Calculated properties

[r²SCAN] AlBN2 (I-42d), (110) surface: specific surface energy = 2.1 J m⁻²
[r2SCAN+U] MoCu₃O₆ (Ia3̄, #206): bulk modulus K = 179 GPa
[r2SCAN+rVV10] Cd6Sn5As12 (I-43m): volumetric mass density = 5.06 g/cm3, E_compound − E_competing phases = 201 meV/atom, atomization energy per atom = 2.67 eV atom⁻¹
[r²SCAN] BeZnTe₂ (R3m, #160): net spin moment = 0.0 Bohr magnetons per atom
[r2SCANh] Cd₃Sr₃Sb₄ (I4̄3d, #220): theoretical energy band gap = 1.1 eV
[r2SCAN+U] V₃ZrO₈ (Pc, #7): maximum magnetic moment on an individual atom = 0.84 Bohr magnetons, magnetization = 0.29 T, energy of the lowest non-ferromagnetic order relative to the ferromagnetic state = 1 meV per magnetic atom
[TASK] ScBr3 (P63/mcm): TASK-calculated energy separation between the lowest direct gap and the fundamental gap = 0.00 eV
[HSE06] ZrSnSi2Se6 (P312): theoretical energy band gap = 1.5 eV
[r²SCAN] LiCa2Pd3 (R-3m), spin-orbit: if heavy: lowest principal value of ρe-ph at 300 K from r2SCAN with any correction for spin-orbit interaction = 9.99 μΩ cm, ratio of worst-direction to best-direction resistivity in r2SCAN, after any SOC correction = 1.44, phonon-limited resistivity at 77 K from the Ziman formula (r2SCAN, including any spin-orbit correction) = 1.97 μΩ cm, temperature coefficient of the phonon-limited resistivity at 300 K (r2SCAN, with any spin-orbit correction) = 0.359 % per K, Drude relaxation time at 300 K = 22.6 fs, intraband plasma energy at the r2SCAN level = 4.42 eV
[PBEsol] Y3Al5Si (P-62m): theoretical energy band gap = 0.0 eV
[r2SCAN+rVV10] In₃ZnN₄ (P4̄3m, #215): E_f = 0.1 eV atom⁻¹
[r²SCAN] SnLa₃O₆ (R3̄, #148): bulk modulus K = 116 GPa
[HSE06] Cr₂Zn₂NaO₁₀H₃ (C2/m, #12): theoretical direct band gap = 3.83 eV
[HSE06] MgCd2As2 (I41/acd): theoretical energy band gap = 0.8 eV
[r²SCAN] Cs4BaSr3As4O12 (P1): volumetric mass density = 4.48 g/cm3, E_compound − E_competing phases = 27 meV/atom, atomization energy per atom = 4.49 eV atom⁻¹
[r²SCAN] AlZnNOF₆ (C2/m, #12): net spin moment = 0.0 Bohr magnetons per atom